Simulation summary

hydroxylated monoclinic HfO2(-111), with 2.3 terminal OH and 2.3 bridging OH per nm², surface O atom (bonded to Hf, and to Hf of the adsorbate; 0.1 Å above the adsorbate-free surface's top heavy atom) beside reacted Hf(NEt2)4 (turned into C16H41HfN4 (with H from the slab, on O)), coverage 0.57 per nm²; r2SCAN ΔSCF on r2SCAN+rVV10 geometries (remark: its lab check passed, but had no case like this; other products may be lower); BE(O 1s) relative to E_vac of the surface prior to adsorption (single-line experimental calibration) 533.96 eV; oxygen 1s core-electron binding energy shift (ΔCEBE) from the same level in the substrate -1.24 eV; ΔBE_initial(O 1s) vs. substrate peak -1.21 eV; O 1s XPS shift due to final-state effects, measured from the substrate's own peak -0.03 eV